{"compound": "CaCo2O4", "space_group": "Pnma", "system": "interstitial H", "method": "r2SCAN with HSE06 band edges", "(1+/0) defect level above the top of the valence band [eV]": 2.09, "(1+/0) defect level below the bottom of the conduction band [eV]": 1.47}
{"compound": "Au3F8", "space_group": "P21/c", "system": "(10-1) facet, terminated by F over AuF2, from the bulk band edges", "method": "HSE06", "ionization energy [eV]": 8.44}
{"compound": "EuAg5", "space_group": "P6/mmm", "system": "(10-10) facet, terminated by a half layer of Ag over 2 Ag and, on the other side, terminated by a half layer of Ag over EuAg", "method": "r2SCAN", "average surface energy of the two slab faces [J/m²]": 0.90, "azimuthally averaged mean surface stress (tensile > 0) [N/m]": 0.6}
{"compound": "SrCa2BiN", "space_group": "P4/mmm", "system": "O on N's site, in the growth that favours it most", "method": "r2SCAN+rVV10 with HSE06 band edges", "energy of formation for net charge +1 with the electron chemical potential at the VBM [eV]": -0.67, "energy of formation for net charge 0 with the electron chemical potential at the VBM [eV]": 0.16}
{"compound": "Ba3Sc2WO9", "space_group": "P-3m1", "system": "(10-11) facet, terminated by a half layer of BaO over ScO2", "method": "r2SCAN", "perpendicular relaxation of the outermost barium atoms away from the slab's central plane [Å]": 0.01, "perpendicular relaxation of the outermost oxygen atoms away from the slab's central plane [Å]": 0.63}
{"compound": "Ca4ZrN4", "space_group": "P-1", "system": "(2-21) facet, terminated by Ca4ZrN4 over Ca4ZrN4", "method": "r2SCAN", "γ_surf [J/m²]": 1.45}
{"compound": "orthorhombic BiSbSe3", "space_group": "Pnma", "system": "Ni dopant on a Sb site", "method": "r2SCAN+rVV10 with HSE06 band edges", "(1+/0) defect level above the top of the valence band [eV]": 0.23, "(1+/0) defect level below the bottom of the conduction band [eV]": 1.10, "(0/1−) defect level above the top of the valence band [eV]": 0.31, "(0/1−) defect level below the bottom of the conduction band [eV]": 1.03}
{"compound": "CuIrSiS4", "space_group": "Imma", "system": "(011) facet, terminated by a half layer of Ir over Cu, from the bulk band edges", "method": "r2SCAN", "ionization energy [eV]": 4.92}